DFT-r2SCAN run on Y2TaIr4Ge3 [P-4m2] finished: unscreened plasma energy of free electrons = 2.43 eV, least unscreened plasma energy over polarisations = 1.53 eV, lowest plasmon = 18.04 eV, sunlight absorbed by an opaque piece = 52 %, daylight through a 10 nm film = 31 %, width of hyperbolic range = 0.00 eV
DFT-r2SCAN run on Ti2Co3 [I4/mmm] finished: unscreened plasma energy of free electrons = 4.06 eV, least unscreened plasma energy over polarisations = 3.46 eV, lowest plasmon = 15.45 eV, sunlight absorbed by an opaque piece = 47 %, daylight through a 10 nm film = 19 %, width of hyperbolic range = 0.00 eV
DFT-r2SCAN run on Nb6IrSb [Pm-3] finished: unscreened plasma energy of free electrons = 2.84 eV, lowest plasmon = 21.17 eV, plasmonic quality −ε1/ε2 at 633 nm = 0.25, sunlight absorbed by an opaque piece = 34 %, daylight through a 10 nm film = 13 %, mean interband ε2 from 800 to 2500 nm = 60
DFT-r2SCAN run on Sr3Ag3Ga8 [Immm] finished: unscreened plasma energy of free electrons = 3.90 eV, least unscreened plasma energy over polarisations = 3.55 eV, lowest plasmon = 12.07 eV, plasmonic quality −ε1/ε2 at 633 nm = 0.12, sunlight absorbed by an opaque piece = 40 %, daylight through a 10 nm film = 19 %
r2SCAN+rVV10 run on Y8GeAs3Te4 [R-3m] finished: unscreened plasma energy of free electrons = 3.84 eV, least unscreened plasma energy over polarisations = 3.21 eV, lowest plasmon = 16.03 eV, sunlight absorbed by an opaque piece = 63 %, daylight through a 10 nm film = 52 %, width of hyperbolic range = 0.22 eV
r2SCAN+rVV10 run on La3BiS2 [P-3m1] finished: unscreened plasma energy of free electrons = 2.88 eV, least unscreened plasma energy over polarisations = 2.18 eV, lowest plasmon = 11.83 eV, sunlight absorbed by an opaque piece = 57 %, daylight through a 10 nm film = 57 %, width of hyperbolic range = 0.00 eV
DFT-r2SCAN run on Zr3Ru2In [P4/mmm] finished: unscreened plasma energy of free electrons = 3.19 eV, least unscreened plasma energy over polarisations = 3.05 eV, lowest plasmon = 12.73 eV, sunlight absorbed by an opaque piece = 42 %, daylight through a 10 nm film = 18 %, width of hyperbolic range = 0.00 eV
DFT-r2SCAN run on ε′-Mg54Ag17 finished: unscreened plasma energy of free electrons = 3.36 eV, least unscreened plasma energy over polarisations = 3.19 eV, lowest plasmon = 9.79 eV, plasmonic quality −ε1/ε2 at 633 nm = 1.5, sunlight absorbed by an opaque piece = 18 %, daylight through a 10 nm film = 20 %
DFT-r2SCAN run on Nd2InGe2 [P4/mbm] finished: unscreened plasma energy of free electrons = 3.41 eV, least unscreened plasma energy over polarisations = 3.05 eV, lowest plasmon = 14.13 eV, sunlight absorbed by an opaque piece = 45 %, daylight through a 10 nm film = 19 %, width of hyperbolic range = 0.00 eV
DFT-r2SCAN run on ScTaFe2 [Fm-3m] finished: unscreened plasma energy of free electrons = 3.42 eV, lowest plasmon = 11.25 eV, sunlight absorbed by an opaque piece = 44 %, daylight through a 10 nm film = 19 %, mean interband ε2 from 800 to 2500 nm = 35
DFT-r2SCAN run on Hf6AuAl2 [P-62m] finished: unscreened plasma energy of free electrons = 3.98 eV, least unscreened plasma energy over polarisations = 1.78 eV, lowest plasmon = 15.95 eV, sunlight absorbed by an opaque piece = 44 %, daylight through a 10 nm film = 19 %, width of hyperbolic range = 0.00 eV
DFT-r2SCAN run on CuAu5Al4 [Immm] finished: unscreened plasma energy of free electrons = 6.67 eV, least unscreened plasma energy over polarisations = 5.73 eV, lowest plasmon = 13.03 eV, plasmonic quality −ε1/ε2 at 633 nm = 0.44, sunlight absorbed by an opaque piece = 29 %, daylight through a 10 nm film = 22 %
DFT-r2SCAN run on Zr6InAl [Pm-3] finished: unscreened plasma energy of free electrons = 3.43 eV, lowest plasmon = 15.79 eV, plasmonic quality −ε1/ε2 at 633 nm = 0.30, sunlight absorbed by an opaque piece = 34 %, daylight through a 10 nm film = 21 %, mean interband ε2 from 800 to 2500 nm = 57
DFT-r2SCAN run on VRhSb [F-43m] finished: unscreened plasma energy of free electrons = 2.46 eV, lowest plasmon = 16.06 eV, sunlight absorbed by an opaque piece = 54 %, daylight through a 10 nm film = 22 %, mean interband ε2 from 800 to 2500 nm = 19
DFT-r2SCAN run on Hf2Ga2Al [C2/m] finished: unscreened plasma energy of free electrons = 3.47 eV, least unscreened plasma energy over polarisations = 2.71 eV, lowest plasmon = 16.58 eV, sunlight absorbed by an opaque piece = 46 %, daylight through a 10 nm film = 23 %, width of hyperbolic range = 0.00 eV
DFT-r2SCAN run on Cu2PS3 [Imm2] finished: unscreened plasma energy of free electrons = 3.16 eV, least unscreened plasma energy over polarisations = 0.45 eV, lowest plasmon = 19.28 eV, sunlight absorbed by an opaque piece = 64 %, daylight through a 10 nm film = 71 %, width of hyperbolic range = 1.08 eV
DFT-r2SCAN run on MgZn4Ga2 [P-1] finished: unscreened plasma energy of free electrons = 7.05 eV, least unscreened plasma energy over polarisations = 5.67 eV, lowest plasmon = 13.06 eV, plasmonic quality −ε1/ε2 at 633 nm = 0.76, sunlight absorbed by an opaque piece = 22 %, daylight through a 10 nm film = 9 %
DFT-r2SCAN run on La3Pd4Ga4 [Immm] finished: unscreened plasma energy of free electrons = 3.64 eV, least unscreened plasma energy over polarisations = 2.49 eV, lowest plasmon = 11.73 eV, plasmonic quality −ε1/ε2 at 633 nm = 0.49, sunlight absorbed by an opaque piece = 39 %, daylight through a 10 nm film = 40 %
r2SCAN+rVV10 run on LaZr4Se8 [R-3m] finished: unscreened plasma energy of free electrons = 3.12 eV, least unscreened plasma energy over polarisations = 1.25 eV, lowest plasmon = 1.34 eV, width of clear window above plasmon = 0.43 eV, sunlight absorbed by an opaque piece = 63 %, daylight through a 10 nm film = 41 %
DFT-r2SCAN run on La3NiSn7 [Amm2] finished: unscreened plasma energy of free electrons = 3.11 eV, least unscreened plasma energy over polarisations = 2.12 eV, lowest plasmon = 13.22 eV, plasmonic quality −ε1/ε2 at 633 nm = 0.08, sunlight absorbed by an opaque piece = 38 %, daylight through a 10 nm film = 21 %
DFT-r2SCAN run on ZrCoSi3 [Cmmm] finished: unscreened plasma energy of free electrons = 3.59 eV, least unscreened plasma energy over polarisations = 2.18 eV, lowest plasmon = 19.09 eV, sunlight absorbed by an opaque piece = 48 %, daylight through a 10 nm film = 23 %, width of hyperbolic range = 0.00 eV
DFT-r2SCAN run on Y2Pd3CuSi4 [P-4m2] finished: unscreened plasma energy of free electrons = 5.37 eV, least unscreened plasma energy over polarisations = 4.50 eV, lowest plasmon = 16.67 eV, plasmonic quality −ε1/ε2 at 633 nm = 0.18, sunlight absorbed by an opaque piece = 41 %, daylight through a 10 nm film = 36 %
r2SCAN+rVV10 run on CaSnS2F [P4/nmm] finished: unscreened plasma energy of free electrons = 4.18 eV, least unscreened plasma energy over polarisations = 0.12 eV, lowest plasmon = 1.84 eV, interband onset = 1.82 eV, width of clear window above plasmon = 0.00 eV, sunlight absorbed by an opaque piece = 58 %
DFT-r2SCAN run on CaAg8Ga4 [I4/mmm] finished: unscreened plasma energy of free electrons = 5.37 eV, least unscreened plasma energy over polarisations = 4.89 eV, lowest plasmon = 8.49 eV, plasmonic quality −ε1/ε2 at 633 nm = 0.80, sunlight absorbed by an opaque piece = 26 %, daylight through a 10 nm film = 23 %